DFT results

When tetragonal SrZn$_{2}$MgGa (I4mm, No. 107) is calculated with r2SCAN, the ρλ along the c-axis is 14.12 10⁻¹⁶ Ω m².
When cubic Be$_{3}$ZnSe$_{4}$ (P-43m, No. 215) is calculated with MACE-MPA-0 (machine-learned potential), the formation enthalpy is -0.76 eV/atom.